{"compound": "Cr3GaHfSe8", "space_group": "R3m, no. 160", "system": "neutral missing Se atom (next to 2 Cr and 1 Hf), supercell of 26 atoms", "method": "TPSSh", "remark": "doubtful: the moment doesn't fit the electron count, so bands are partly filled on this k-mesh", "calculated E_LUMO − E_HOMO [eV]": 0.000, "net spin magnetisation per cell [Bohr magnetons]": 19.49, "maximum site-projected spin moment [Bohr magnetons]": 3.571}
{"compound": "Cd6Hg2PS7", "space_group": "Amm2, no. 38", "system": "two dopants in close proximity", "method": "PBEsol", "calculated E_LUMO − E_HOMO [eV]": 0.000}
{"compound": "FrK2CrO4", "space_group": "I-42m", "system": "neutral Cr vacancy, 32-atom cell", "method": "r²SCAN+rVV10", "calculated E_LUMO − E_HOMO [eV]": 0.000}
{"compound": "ordered PbS0.625Se0.375", "space_group": "Pm, no. 6", "system": "neutral antisite Pb on the S sublattice (site 1 of 5), supercell of 32 atoms", "method": "HSE06", "calculated E_LUMO − E_HOMO [eV]": 0.000, "net spin magnetisation per cell [Bohr magnetons]": 2, "maximum site-projected spin moment [Bohr magnetons]": 0.488}
{"compound": "ordered In0.75Ga0.25P0.75As0.25", "space_group": "P3m1, no. 156", "system": "neutral missing As atom, supercell of 32 atoms", "method": "r²SCAN", "calculated E_LUMO − E_HOMO [eV]": 0.000, "calculated width of the largest electronic gap close to EF [eV]": 0.223}
{"compound": "MgVO3", "space_group": "Cmcm, no. 63", "system": "Zn-for-vanadium substitution, dopant: Zn, 25%", "method": "DD-r²SCANH", "calculated E_LUMO − E_HOMO [eV]": 4.076, "net spin magnetisation per cell [Bohr magnetons]": 1, "maximum site-projected spin moment [Bohr magnetons]": 0.799}
{"compound": "AgSbGa2S5", "system": "Sn-for-Sb substitution in a sheet, substitution level 1/4", "method": "LDA", "calculated E_LUMO − E_HOMO [eV]": 0.000}
{"compound": "KIrS2", "space_group": "R-3m", "system": "neutral K vacancy, 28-atom cell", "method": "HSE06", "remark": "doubtful: a missing or small moment may come from starting with too little spin, or none", "calculated E_LUMO − E_HOMO [eV]": 0.000}